Simulation summary

formula; space group; functional; Pugh's ratio B/G; longitudinal wave velocity [km s⁻¹]; speed of sound (transverse waves) [km s⁻¹]; average acoustic velocity [km s⁻¹]; Debye temperature (ΘD) [K]; minimum lattice thermal conductivity κ_min [W/(m K)]
As₂OS₂; P1, triclinic; r2SCAN+rVV10; 1.50; 3.17; 1.88; 2.08; 226; 0.51